First-principles data

We ran r2SCAN on RbLa₂CuTe₂S₂ in Cmcm, No. 63 and found that its magnetic moment per atom is 0.00 μ_B/atom.
When ThSbS in Immm, No. 71 is calculated with r2SCAN, the magnetic moment per atom is 0.00 μ_B/atom.
When aluminum oxide hydroxide in Pmn2₁, No. 31 is calculated with r2SCAN+rVV10, the magnetic moment per atom is 0.00 μ_B/atom.
When CsCu₂S₂ in I4/mmm, No. 139 is calculated with r2SCAN+rVV10, the magnetic moment per atom is 0.00 μ_B/atom.
We ran r2SCAN on Al₄CS₄ in Cmc2₁, No. 36 and found that its magnetic moment per atom is 0.00 μ_B/atom.
We ran r2SCAN on YCd₂AuSe₄ in P3̄m1, No. 164 and found that its magnetic moment per atom is 0.00 μ_B/atom.
We ran r2SCAN+rVV10 on In₃I₂Cl in Cmcm, No. 63 and found that its magnetic moment per atom is 0.00 μ_B/atom.
When Ba₂Sn₂TeS₃ in P1, No. 1 is calculated with r2SCAN, the magnetic moment per atom is 0.00 μ_B/atom.
When antiperovskite Na₃HTe is calculated with r2SCAN+rVV10, the magnetic moment per atom is 0.00 μ_B/atom.
We ran r2SCAN on sodium auride in R3̄m, No. 166 and found that its magnetic moment per atom is 0.00 μ_B/atom.
When Th₂PtAg₂Hg in P6̄m2, No. 187 is calculated with r2SCAN, the magnetic moment per atom is 0.00 μ_B/atom.
When FeNiSb₄ in P2/m, No. 10 is calculated with r2SCAN, the magnetic moment per atom is 0.00 μ_B/atom.
We ran r2SCAN on Ba5H2S2I4 in Cmcm and found that its magnetic moment per atom is 0.00 μ_B/atom.
We ran r2SCAN+rVV10 on BaPb in Cmcm, No. 63 and found that its magnetic moment per atom is 0.00 μ_B/atom.
When MgS₂ in Pnma, No. 62 is calculated with r2SCAN, the magnetic moment per atom is 0.00 μ_B/atom.
When Sr3As10P4 in P21/c is calculated with r2SCAN+rVV10, the magnetic moment per atom is 0.00 μ_B/atom.
We ran PBEsol on Bi₂ZnPdO₆ in P2₁/c, No. 14 and found that its magnetic moment per atom is 0.00 μ_B/atom.
We ran r2SCAN on K₂NbO₃(OH) in Fdd2, No. 43 and found that its magnetic moment per atom is 0.00 μ_B/atom.
We ran r2SCAN+rVV10 on Ca3BiBr3 in Pm-3m and found that its magnetic moment per atom is 0.00 μ_B/atom.
We ran r2SCAN on ZrBeGe in P6₃/mmc, No. 194 and found that its magnetic moment per atom is 0.00 μ_B/atom.
We ran r2SCAN+rVV10 on CsRbBr₅Cl in P2₁, No. 4 and found that its magnetic moment per atom is 0.00 μ_B/atom.
We ran r2SCAN+rVV10 on RbAu5 in P6/mmm and found that its magnetic moment per atom is 0.00 μ_B/atom.
We ran HSE06 on brannerite-type thorium titanate and found that its magnetic moment per atom is 0.00 μ_B/atom.
When Ca2PI in R-3m is calculated with r2SCAN, the magnetic moment per atom is 0.00 μ_B/atom.
When LaBiO₃ in P3m1, No. 156 is calculated with r2SCAN, the magnetic moment per atom is 0.00 μ_B/atom.
We ran r2SCAN on ZrVO₃(PO₄) in P1̄, No. 2 and found that its magnetic moment per atom is 0.00 μ_B/atom.
When Hg₃Ga₂S₂Br₄ in P1̄, No. 2 is calculated with r2SCAN+rVV10, the magnetic moment per atom is 0.00 μ_B/atom.
When Cs₂Hg₂BiSb in Imm2, No. 44 is calculated with r2SCAN+rVV10, the magnetic moment per atom is 0.00 μ_B/atom.
We ran r2SCAN on ZrAl2Si in I4/mmm and found that its magnetic moment per atom is 0.00 μ_B/atom.
We ran HSE06 on Pb2MgTeO6 in Fm-3m and found that its magnetic moment per atom is 0.00 μ_B/atom.
When RbAg₅Se₃ in P4/nbm, No. 125 is calculated with r2SCAN+rVV10, the magnetic moment per atom is 0.00 μ_B/atom.
We ran r2SCAN+D4 on AlSiCN in P3m1, No. 156 and found that its magnetic moment per atom is 0.00 μ_B/atom.